1. trigonal Co₃Fe₂Ga (#164), ε_biax = +3% in the (0001) plane, all other strains zero: r2SCAN meta-GGA N(E) within ~0.4 eV of EF 0.360 states/eV per atom, near-EF spin polarization -8.91 %, largest local spin magnetic moment μ_spin 3.010 μ_B